Computed values

With r²SCAN+rVV10, we obtain for Hf0.5Zr0.5O2 in the tetragonal P42/nmc phase with 6.25% germanium substitution on the cation sublattice (ε_xx = ε_yy = -3% referred to the polar phase's (111) plane, this phase's own lowest-energy orientation, one SQS realization, Hf15Zr15Ge2O64) (remark: the tetragonal cell is distorted, and is tetragonal only on average) an average Z*_Born(Ge) of 3.96 e, an average Z*_Born(Hf) of 5.24 e, an average Z*_Born(Zr) of 5.28 e and an average Z*_Born(O) of -2.59 e.
Calculations on tetragonal (P42/nmc) Hf0.5Zr0.5O2 with Ge on 3.12% of the cation sites and uncompensated vacancies on 1.56% of the O sites (stress-free, one quasi-random Zr16Hf15GeO63 cell) with r²SCAN+rVV10 (remark: the tetragonal cell is distorted, and is tetragonal only on average; the atoms moved further after the cell was relaxed, which leaves some stress) yield an average Z*_Born(Ge) of 2.84 e, an average Z*_Born(Hf) of 5.29 e, an average Z*_Born(Zr) of 5.38 e and an average Z*_Born(O) of -2.67 e.
Calculations on monoclinic P21/c ZrO2 with 3.12% Ge substitution on the cation sublattice and 3.12% uncompensated vacancies on the O sublattice (no applied stress, one SQS realization with cell contents Zr31GeO62) with r²SCAN+rVV10 yield an average Z*_Born(Ge) of 1.48 e, an average Z*_Born(Zr) of 5.29 e and an average Z*_Born(O) of -2.67 e.
Calculations on monoclinic ZrO2 (P21/c), 6.25% Ge on cation sites, with adjacent dopant planes stacked along the polar phase's c axis (Zr30Ge2O64 supercell, cell shape and volume relaxed to zero stress) with r²SCAN+rVV10 yield an average Z*_Born(Ge) of 4.45 e, an average Z*_Born(Zr) of 5.29 e and an average Z*_Born(O) of -2.62 e.
Calculations on tetragonal (P42/nmc) Hf0.5Zr0.5O2 with Ge on 3.12% of the cation sites and Ti on 3.12% of the cation sites (stress-free, one quasi-random Hf15Zr15GeTiO64 cell) with r²SCAN+rVV10 (remark: the cell is held, and may deform if free) yield an average Z*_Born(Ge) of 3.91 e, an average Z*_Born(Hf) of 5.31 e, an average Z*_Born(Zr) of 5.40 e, an average Z*_Born(Ti) of 5.14 e and an average Z*_Born(O) of -2.65 e.
With r²SCAN+rVV10, we obtain for monoclinic P21/c ZrO2 with 6.25% Ge substitution on the cation sublattice and 3.12% uncompensated vacancies on the O sublattice (no applied stress, one SQS realization with cell contents Zr30Ge2O62) an average Z*_Born(Ge) of 2.86 e, an average Z*_Born(Zr) of 5.31 e and an average Z*_Born(O) of -2.66 e.
With r²SCAN+rVV10, we obtain for P21/c Hf0.5Zr0.5O2 with 25% of the cations replaced by Ge (no applied stress, one SQS realization with cell contents Hf12Zr12Ge8O64) (remark: the monoclinic phase is strongly distorted) an average Z*_Born(Ge) of 4.36 e, an average Z*_Born(Hf) of 5.11 e, an average Z*_Born(Zr) of 5.26 e and an average Z*_Born(O) of -2.49 e.
With r²SCAN+rVV10, we obtain for monoclinic P21/c Hf0.5Zr0.5O2 co-doped with Ge (6.25%) and Ti (6.25%) on the cation sublattice (no applied stress, one SQS realization with cell contents Hf14Zr14Ge2Ti2O64) an average Z*_Born(Ge) of 4.42 e, an average Z*_Born(Hf) of 5.18 e, an average Z*_Born(Zr) of 5.28 e, an average Z*_Born(Ti) of 5.30 e and an average Z*_Born(O) of -2.59 e.